SiO2(101) (α-cristobalite, 4.9 single silanols/nm²), band of the torsion of OH bonded to Hf (one mode per cell) at the reacting site after the step Hf-O-H* + TiCl4 → Hf-O-TiCl3* + HCl (earlier: HfCl4 binds at O-H and loses Cl as HCl, then H2O replaces the grafted group's Cl with OH, releasing HCl (three times)), simulation cell of 1.6 nm²
functional: r²SCAN+rVV10
remark: not checked against measurements; the product may have lower forms; less sure, as it couples to atoms that were held
infrared intensity (per cell, field normal to the surface): 14 km/mol

solid Fe(C8H10O4)(CO)3 (C8H10O4 has SMILES C=C(C(=C)C(=O)OC)C(=O)OC), molecular crystal, space group P21/c, 4 formula units per primitive cell
functional: r²SCAN+rVV10//rev-vdW-DF2
remark: the same calculation in rev-vdW-DF2 missed its lab check on differences between like compounds
static sublimation energy (no vibrations): 122.9 kJ/mol
sublimation enthalpy at 298 K: 116.7 kJ/mol

gas-phase dissociative electron attachment e⁻ + MnCp(CO)2(PF3) → Mn(CO)2(PF3) + Cp⁻
functional: ωB97M-V//ωB97X-D3(BJ)
remark: not checked against measurements; the double hybrid and the other functionals disagree
thermochemical threshold energy at 0 K: 2.99 eV

P4̅m2 InAlP2 with Se at 1.4×10²¹ cm⁻³ on 6.25% of P sites, ordered alloy, periodic dopants in charge state q = 0, undoped lattice parameters from r2SCAN, w/o SOC
functional: LAK on r²SCAN geometries
remark: not checked against measurements
dopant scattering potential for electrons (rms matrix element times cell volume, between states 1.11 Å⁻¹ apart and 0.14 eV from the band edge): 67 eV Å³

In2O3 in the amorphous state, In atom (neighbours O at 2.06, 2.14, 2.16 and 2.18 Å; H at 1.88 Å; nearest metal In at 3.21 Å; 1.88 Å from the defect) at an O vacancy holding one H (charge +1; as H on metal; the missing O was bonded to 4 In; nearest metals In at 1.9 Å, In at 2.2 Å, In at 2.2 Å, In at 2.7 Å and In at 3.4 Å)
functional: HSE06 ΔSCF on r²SCAN geometries
remark: not checked against measurements; a learned potential made the glass; without the cell's charged background, about 0.2 eV higher per unit of positive charge
core-level In 3d binding-energy shift (relative to its element's mean in the defect-free film): 0.30 eV

zinc-blende GaP, Re at the Ga position, M_tot = 1 μ_B at q = +1, M_tot = 0 μ_B at q = 0
functional: DD-r²SCAN
remark: such values missed their lab check
vertical emission energy if radiative (electron capture at charge +1): 1.84 eV
vertical photoionization energy (electron release from charge 0): 2.02 eV
vertical emission energy if radiative (hole capture at charge 0): 0.33 eV
vertical photoionization energy (hole release from charge +1): 0.51 eV

Ge-Ge bond oxidation of GeH2(OH)-GeH3 (germanium cluster model) by H2O2 with HCl in aqueous solution, 3 additional explicit water molecules, 1 M preassociated etchant, stepwise oxidation
functional: ωB97M-V/SMD//B3LYP-D4
remark: this method missed its lab check; probably too high, as this functional overestimates saddles with a long O-O bond
electronic energy of the third transition state relative to the separated reactants (2 Ge-O bonds form, Ge-Ge breaks and O-O breaks): 59.1 kJ/mol

reaction SiCl4* → SiCl3* + Cl* on Si-terminated Mo3Si(110) precovered with 3.7 N(CH3)2 per nm², A = 1.35 nm²
functional: harmonic transition-state theory on rev-vdW-DF2
remark: this method missed its lab check on clean surfaces' barriers; the search may have missed a lower arrangement of the layer; DFT didn't follow the whole path; may be too fast, as any rise to the separated fragments isn't counted
log10 of the forward rate constant in s⁻¹ (200 °C): -0.7
log10 of the forward rate constant in s⁻¹ (300 °C): 1.5
log10 of the forward rate constant in s⁻¹ (400 °C): 3.0
log10 of the reaction probability per collision from the gas (300 °C, if the layer doesn't block it): -11.9